Calculated properties

Li12Fe16SiO32 in P-43m by r²SCAN+U => theoretical density 4.30 g/cm^3, signed distance to the hull of all other phases (positive above) 67 meV per atom
ZrSe2 in P63mc by optB86b-vdW => theoretical density 5.39 g/cm^3, signed distance to the hull of all other phases (positive above) 7 meV per atom; vs experiment: ZrSe2 (P-3m1): density 5.47 g/cm³
orthorhombic Ni$_{8}$Al$_{2}$Si in Cmmm, (010) surface plane by DFT-r2SCAN => γ$_{surf}$ 1.94 J/m^2
Zr3TaC4 in C2/m, (101) surface by DFT-r2SCAN => electron work function 3.56 eV
trigonal RaMg$_{2}$As$_{2}$ in P-3m1 by DFT-r2SCAN => E$_{form}$ -1.08 eV/atom
triclinic Li$_{2}$Sn$_{3}$O$_{7}$ in P-1, interstitial H by the study of a defect in DD-RSH-CAM (with r²SCAN+rVV10's lattice and size correction) => defect acceptor ionization energy E$_{A}$ − E$_{V}$ from DD-RSH-CAM 5.93 eV, DD-RSH-CAM formation energy of H_i⁺ at the VBM referenced to H$_{2}$ gas -4.26 eV
LaNiZn in Pnma, (112) surface, no spin by DFT-r2SCAN => electron work function 3.10 eV
tetragonal Mn$_{3}$Pt$_{4}$Ga in I4/mmm by DFT-r2SCAN => average volume per atom 14.7 Å³/atom
tetragonal AgCd$_{2}$GaTe$_{4}$ in I-42m, (102) surface plane by r²SCAN+rVV10 => γ$_{surf}$ 0.40 J/m^2
cubic Nb$_{4}$W$_{5}$ in Im-3m by r²SCAN, with faces that a learned potential relaxed and DFT didn't => E$_{form}$ of a 5 nm particle from MLFF-relaxed slabs not re-relaxed in DFT 0.392 eV/atom
cubic MgTiPd$_{2}$ in Fm-3m, (111) surface plane by DFT-r2SCAN => γ$_{surf}$ 1.54 J/m^2
rhombohedral ScGeTe$_{3}$ in R-3, neutral Ge-site vacancy, Ge-rich by r²SCAN+rVV10 => E$_{form}$ 1.95 eV
monoclinic GaHf$_{6}$N$_{3}$ in P2$_{1}$/m by DFT-r2SCAN => average volume per atom 15.3 Å³/atom
orthorhombic HfTa$_{2}$C$_{3}$ in Immm by DFT-r2SCAN => mean E$_{vac}$ for a set of vacancies 2.06 eV
HfSe₁₆TcTi₂Zr₄ in #12, (001) surface by r²SCAN+rVV10 => electron work function 5.62 eV
triclinic LiMoSe$_{2}$ in P-1, neutral Se-site vacancy by r²SCAN+rVV10 => net magnetic moment of the vacancy supercell relative to the pristine supercell 0.00 μB
orthorhombic InAl$_{2}$P$_{3}$ in Cmc2$_{1}$, (110) surface plane by DFT-r2SCAN => γ$_{surf}$ 0.82 J/m^2
orthorhombic LaVC$_{2}$ in Pnma by DFT-r2SCAN => bulk elastic modulus 133 GPa
triclinic ordered Cd$_{0.25}$Zn$_{0.75}$In$_{0.5}$Al$_{0.5}$AsS in P1, (20-1) surface plane by DFT (LDA) => γ$_{surf}$ 0.58 J/m^2
monoclinic ordered CuGaTe$_{0.0625}$SeS$_{0.9375}$ in P2 by r²SCANh => average volume per atom 20.4 Å³/atom
monoclinic HfTi$_{2}$N$_{3}$ in C2/m by DFT-r2SCAN => theoretical density 8.53 g/cm^3, signed distance to the hull of all other phases (positive above) 33 meV per atom, energy of cohesion 6.92 eV/atom, N(E$_{F}$) 0.40 per eV per atom
Ca3Al3NbSi2O14 in P321 by r²SCAN+U ΔSCF, scaled to measurement => predicted lowest Ce³⁺ 4f → 5d excitation energy 3.66 eV
hexagonal La$_{5}$Si$_{4}$ in P6/mmm by DFT-r2SCAN => shear modulus of elasticity 37 GPa, Young modulus 94 GPa
rhombohedral AlCrO$_{3}$ in R32, (01-12) surface plane by DFT-r2SCAN => γ$_{surf}$ 1.77 J/m^2
triclinic ScSeS in P-1, (011) surface plane by DFT-r2SCAN => γ$_{surf}$ 0.23 J/m^2
rhombohedral Cs$_{4}$MgCl$_{6}$ in R-3c by DFT-HSE06 => calculated bandgap energy 6.06 eV
Rb3Ta3W13S32 in P-6 by r²SCAN+rVV10 => theoretical density 5.77 g/cm^3, signed distance to the hull of all other phases (positive above) 3 meV per atom, energy of cohesion 5.67 eV/atom
hexagonal CrAl$_{3}$C$_{3}$ in P6$_{3}$/mmc by DFT-r2SCAN => theoretical density 3.74 g/cm^3, signed distance to the hull of all other phases (positive above) 60 meV per atom, energy of cohesion 5.42 eV/atom
orthorhombic Ti$_{2}$TaB$_{4}$Bi in Pmmn by r²SCAN+rVV10 => shear modulus of elasticity 71 GPa, Young modulus 176 GPa
monoclinic Ni$_{2}$Al$_{5}$Ge in P2$_{1}$/m, (010) surface plane, no spin by DFT-r2SCAN => γ$_{surf}$ 1.21 J/m^2
hexagonal SmNb$_{4}$S$_{8}$ in P6$_{3}$/mmc by DFT-r2SCAN => E$_{form}$ -1.55 eV/atom
monoclinic CsAsS$_{3}$ in C2/m by r²SCAN+rVV10, quasi-harmonic to first order => direction-averaged linear expansion coefficient α$_{L}$(300 K) computed with the r2SCAN functional 35.8 10⁻⁶/K, average Grüneisen parameter at 300 K (r2SCAN) 1.25, isochoric temperature derivative of pressure at 300 K from r2SCAN 1.53 MPa/K